With HSE06 hybrid DFT, we obtain for Al(Zn) in cubic LaAgZn2 [Fm-3m, cubic] (1 in 16) an average DOS within approximately ±0.4 eV of the Fermi level of 0.374 states/eV per atom. Calculations on neutral V(C) (site 1 of 2) in monoclinic SnGe13C2 [Cm, monoclinic] (48-atom cell) with GFN1-xTB (tight binding) yield an average DOS within approximately ±0.4 eV of the Fermi level of 0.192 states/eV per atom. With r²SCAN+rVV10, we obtain for neutral V(Ge) (9-fold site) in orthorhombic Hf2TiNi4Ge4 [Immm, orthorhombic] (33-atom cell) an average DOS within approximately ±0.4 eV of the Fermi level of 0.408 states/eV per atom. With SCAN+rVV10, we obtain for As(Te) (site 4 of 4) in trigonal HfSnS2Te2 [P3m1, trigonal] (1 in 12) an average DOS within approximately ±0.4 eV of the Fermi level of 0.284 states/eV per atom. Calculations on neutral V(Al) (next to 3 Ni and 3 Pt) in trigonal Pt2NiCuAl6 [P3m1, trigonal] (30-atom cell) with r2SCAN meta-GGA yield an average DOS within approximately ±0.4 eV of the Fermi level of 0.245 states/eV per atom. Calculations on FeV2O4 [Fd-3m] with GGA-PBEsol yield an average DOS within approximately ±0.4 eV of the Fermi level of 0.795 states/eV per atom and a maximum atom-resolved spin moment of 3.125 μ_B. With r²SCAN+SOC, we obtain for a neutral Pd-on-Y antisite in YPdSn [P31m] (27-atom cell) an average DOS within approximately ±0.4 eV of the Fermi level of 0.472 states/eV per atom. Calculations on neutral Vac(Hf) in rhombohedral Hf2Nb2VC5 [R-3m, rhombohedral] (40-atom cell) with HSE12s yield an average DOS within approximately ±0.4 eV of the Fermi level of 0.209 states/eV per atom. Calculations on Ni(Au) in tetragonal Au2In [I4/mmm, tetragonal] (1 in 18) with HSE06 hybrid DFT yield an average DOS within approximately ±0.4 eV of the Fermi level of 0.299 states/eV per atom. With optB86b-vdW, we obtain for TiMo2RuN4 [P-3m1] an average DOS within approximately ±0.4 eV of the Fermi level of 0.641 states/eV per atom. Calculations on rhombohedral Ba3SrPt [R-3m, rhombohedral] with vdW-DF-C09 yield an average DOS within approximately ±0.4 eV of the Fermi level of 0.636 states/eV per atom. With HSE06 hybrid DFT, we obtain for C(N) (next to 1 Nb, 3 Ta and 2 V) in orthorhombic Ta2NbVN4 [Pmm2, orthorhombic] (1 in 16) an average DOS within approximately ±0.4 eV of the Fermi level of 0.186 states/eV per atom. With DFT-LDA, we obtain for Sc6IrSb2 [P31m] an average DOS within approximately ±0.4 eV of the Fermi level of 1.144 states/eV per atom. Calculations on neutral V(Co) (site 2 of 4) in trigonal TaNb3Co8 [P3m1, trigonal] (36-atom cell) with r²SCAN+rVV10 yield an average DOS within approximately ±0.4 eV of the Fermi level of 1.155 states/eV per atom, a spin polarisation near the Fermi level of -14.33 %, a net spin magnetization integrated over the cell of 41.55 μ_B and a maximum atom-resolved spin moment of 1.786 μ_B. With HSE06 hybrid DFT, we obtain for tetragonal BeNi2Si [P4/mmm, tetragonal] an average DOS within approximately ±0.4 eV of the Fermi level of 0.308 states/eV per atom. With GGA-PBEsol, we obtain for neutral V(Ti) (site 2 of 6) in orthorhombic Ti4O [Pmmm, orthorhombic] (30-atom cell) (remark: doubtful: the average over energy may be far from the value at the Fermi level itself, and can even change the other way) an average DOS within approximately ±0.4 eV of the Fermi level of 0.811 states/eV per atom. With HSE06 hybrid DFT, we obtain for neutral Vac(Au) in tetragonal V2Co2Au [P4/mbm, tetragonal] (30-atom cell) an average DOS within approximately ±0.4 eV of the Fermi level of 0.557 states/eV per atom. Calculations on Ni(Co) (next to 8 Si) in tetragonal VCo3Si5 [I-4m2, tetragonal] (1 in 12) with DFT-LDA yield an average DOS within approximately ±0.4 eV of the Fermi level of 0.339 states/eV per atom. With DFT-LDA, we obtain for a neutral Sn vacancy (next to 1 Ge and 3 Sn) in Sn3Ge3Si2 [R3m] (32-atom cell) an average DOS within approximately ±0.4 eV of the Fermi level of 0.247 states/eV per atom. Calculations on Mg(Ag) in triclinic LaAu10Ag2 [P-1, triclinic] (1 in 4) with r2SCAN meta-GGA yield an average DOS within approximately ±0.4 eV of the Fermi level of 0.292 states/eV per atom. Calculations on Be substituting for Sn in Cu3Sn [P63/mmc] (1 in 6) with r2SCAN meta-GGA yield an average DOS within approximately ±0.4 eV of the Fermi level of 0.279 states/eV per atom. Calculations on neutral V(W) in tetragonal WMo3Ge5Si3 [P4mm, tetragonal] (48-atom cell) with GGA-PBEsol yield an average DOS within approximately ±0.4 eV of the Fermi level of 0.236 states/eV per atom. Calculations on tetragonal BaLaZr2N5 [P4/mmm, tetragonal] with WC yield an average DOS within approximately ±0.4 eV of the Fermi level of 0.574 states/eV per atom. Calculations on Pt(Cu) in tetragonal Sc4AgCu [P4/mmm, tetragonal] (1 in 4) with HSEsol yield an average DOS within approximately ±0.4 eV of the Fermi level of 0.702 states/eV per atom, a spin polarisation near the Fermi level of 6.98 %, a net spin magnetization integrated over the cell of 10.73 μ_B and a maximum atom-resolved spin moment of 0.490 μ_B. With rVV10, we obtain for tetragonal TaIr [P4/mmm, tetragonal] an average DOS within approximately ±0.4 eV of the Fermi level of 0.748 states/eV per atom. With HSEsol, we obtain for orthorhombic Ba2Au4In3Sb [C222, orthorhombic] an average DOS within approximately ±0.4 eV of the Fermi level of 0.447 states/eV per atom. Calculations on MoRh6Sn [P4/mmm] with BEEF-vdW yield an average DOS within approximately ±0.4 eV of the Fermi level of 0.748 states/eV per atom. Calculations on Fe(Ru) (site 3 of 3) in tetragonal Ru5NiAl6 [P4/mmm, tetragonal] (1 in 20) with r²SCAN+rVV10 yield an average DOS within approximately ±0.4 eV of the Fermi level of 0.569 states/eV per atom, a spin polarisation near the Fermi level of -4.50 % and a maximum atom-resolved spin moment of 2.751 μ_B. Calculations on orthorhombic Cd3SnS2Te2 [Pmm2, orthorhombic] with GGA-PBEsol yield an average DOS within approximately ±0.4 eV of the Fermi level of 0.175 states/eV per atom. Calculations on a neutral Sb-on-Ga antisite (4-fold site) in Sr2Pt4Ga3Sb [P-4m2] (30-atom cell) with GGA-PBEsol yield an average DOS within approximately ±0.4 eV of the Fermi level of 0.417 states/eV per atom. With r²SCAN+D3(BJ), we obtain for neutral V(O) (site 3 of 3) in monoclinic Sc5CO5 [C2/m, monoclinic] (33-atom cell) an average DOS within approximately ±0.4 eV of the Fermi level of 0.201 states/eV per atom. With GGA-PBEsol, we obtain for rhombohedral TaV2N3 [R32, rhombohedral] an average DOS within approximately ±0.4 eV of the Fermi level of 0.191 states/eV per atom, a Voigt–Reuss–Hill shear modulus of 254.0 GPa, a polycrystalline Young's modulus (Hill) of 615.2 GPa, a largest normal-mode wavenumber at the simulation cell's Brillouin-zone center of 679.8 1/cm, a ΔE_mix vs. P-6m2 TaN and P-6m2 VN of 27.77 meV atom⁻¹ and a ν_VRH of 0.211.